Simulation summary

[r2SCAN meta-GGA] 6H-BaFeO3 (P63/mmc), Si replacing O (site 1 of 2), 1 out of 18: avg. dopant–NN distance (2 neighbors) = 1.604 Å, relative change in volume per atom = 13.12 %
[r2SCAN meta-GGA] perovskite KTaO3, Cl replacing O, 1 out of 24: avg. dopant–NN distance (2 neighbors) = 2.398 Å, relative change in volume per atom = 5.745 %
[GGA-PBEsol] Bi2Si3O9 (P63/m), Ge replacing O (next to 2 Si), 1 out of 18 (remark: doubtful: the cells may differ in a second way, such as a distortion that only some of them made, so their differences needn't come from the stated change): avg. dopant–NN distance (2 neighbors) = 2.190 Å
[r2SCAN meta-GGA] SrCu2O2 (I41/amd), B replacing Cu, x_B = 25% (remark: doubtful: the cell's symmetry or starting geometry may have kept it from a lower structure): avg. dopant–NN distance (2 neighbors) = 1.261 Å, relative change in volume per atom = 2.864 %